{"compound": "triclinic TaUO5F", "space_group": "P-1", "system": "orbitals: F O Ta U", "method": "r2SCAN+rVV10", "O s contribution to the monolayer conduction band minimum [%]": 0.0, "monolayer CBM O(p) fraction [%]": 1, "Ta s contribution to the monolayer conduction band minimum [%]": 1, "Ta d-orbital contribution to the CBM of an isolated layer [%]": 12, "U s contribution to the monolayer conduction band minimum [%]": 0.0, "U d-orbital contribution to the CBM of an isolated layer [%]": 0.0}